DFT results

- hydroxylated α-Al2O3(0001), with 15.3 bridging OH per nm², reaction O-H* + O-W(NtBu)2(NMe2)* → (O)2W(NtBu)2* + HNMe2 (later ligand exchange; following O-H* + W(NtBu)2(NMe2)2 → O-W(NtBu)2(NMe2)* + HNMe2; the grafted W is bonded to one O and two OH of the surface), 1.37 nm² cell: rev-vdW-DF2//r2SCAN+rVV10 (remark: not checked against measurements; other bonds change too) reaction energy to the separated products 1.56 eV, desorption energy of the gaseous byproduct 1.65 eV